Computed values

* rhombohedral Bi1 O6 Sn2 Ta1 (space group R-3): GGA-PBE elastic stiffness constant C13 42.07 GPa, elastic stiffness constant C33 86.02 GPa, elastic stiffness constant C44 54.61 GPa, Poisson's ratio ν_H in the Hill approximation 0.290, polycrystalline longitudinal sound velocity 3.918 km/s, v_t (polycrystal) 2.132 km/s
* Ga3Al3PAs5 (space group P3m1): DFT-LDA elastic stiffness constant C13 38.90 GPa, elastic stiffness constant C33 153.8 GPa, elastic stiffness constant C44 38.97 GPa, Poisson's ratio ν_H in the Hill approximation 0.260, empirically estimated Vickers hardness 6.705 GPa, polycrystalline longitudinal sound velocity 5.575 km/s
* trigonal Mo1 N2 Nb1 (space group P-3m1): GGA-PBE elastic stiffness constant C13 186.7 GPa, elastic stiffness constant C33 758.5 GPa, elastic stiffness constant C44 256.5 GPa, Poisson's ratio ν_H in the Hill approximation 0.239, polycrystalline longitudinal sound velocity 8.374 km/s, v_t (polycrystal) 4.907 km/s
* rhombohedral Al1 N2 Y1 (space group R-3m): DFT-LDA elastic stiffness constant C13 100.6 GPa, elastic stiffness constant C33 439.2 GPa, elastic stiffness constant C44 111.9 GPa, Poisson's ratio ν_H in the Hill approximation 0.283, polycrystalline longitudinal sound velocity 7.944 km/s, v_t (polycrystal) 4.372 km/s
* tetragonal Cd1 Hg1 I4 (space group P-4m2): PBE+D3(BJ) elastic stiffness constant C13 10.62 GPa, elastic stiffness constant C33 15.15 GPa, elastic stiffness constant C44 6.90 GPa
* trigonal Ga1 In3 S1 Se3 (space group P3m1): DFT-LDA elastic stiffness constant C13 14.25 GPa, elastic stiffness constant C33 35.75 GPa, elastic stiffness constant C44 11.13 GPa, Poisson's ratio ν_H in the Hill approximation 0.263
* trigonal Br2 K1 Tl1 (space group P-3m1): DFT-LDA elastic stiffness constant C13 19.65 GPa, elastic stiffness constant C33 36.76 GPa, elastic stiffness constant C44 16.18 GPa
* PbCdSSe (space group R3m): GGA-PBEsol elastic stiffness constant C13 52.03 GPa, elastic stiffness constant C33 92.66 GPa, elastic stiffness constant C44 30.88 GPa, Poisson's ratio ν_H in the Hill approximation 0.328, polycrystalline longitudinal sound velocity 3.674 km/s, v_t (polycrystal) 1.857 km/s
* trigonal Hg2 Mg3 S6 Zn1 (space group P3m1): GGA-PBE elastic stiffness constant C13 38.50 GPa, elastic stiffness constant C33 92.60 GPa, elastic stiffness constant C44 16.31 GPa
* hcp Al (space group P6_3/mmc): GGA-PBEsol elastic stiffness constant C13 55.83 GPa, elastic stiffness constant C33 122.8 GPa, elastic stiffness constant C44 14.33 GPa, Poisson's ratio ν_H in the Hill approximation 0.368, polycrystalline longitudinal sound velocity 6.323 km/s, v_t (polycrystal) 2.888 km/s [experiment: Al (Fm-3m): Poisson's ratio 0.35 (refined aluminium), longitudinal speed of sound 6420 m/s, or 6.42 km/s (298 K, rolled), transverse speed of sound 3.04 km/s (298 K)]
* tetragonal Ba3 Hf2 O9 Pb1 (space group P4/mmm): GGA-PBEsol elastic stiffness constant C13 78.16 GPa, elastic stiffness constant C33 294.8 GPa, elastic stiffness constant C44 79.48 GPa
* bct Sn (space group I4/mmm): rVV10 elastic stiffness constant C13 40.29 GPa, elastic stiffness constant C33 60.93 GPa, elastic stiffness constant C44 10.00 GPa, Poisson's ratio ν_H in the Hill approximation 0.400, polycrystalline longitudinal sound velocity 2.845 km/s, v_t (polycrystal) 1.164 km/s [experiment: Sn (I41/amd): longitudinal speed of sound 3320 m/s (298 K, rolled), transverse speed of sound 1.7 km/s; Sn (tetragonal, I41/amd): Poisson's ratio 0.33 (298 K)]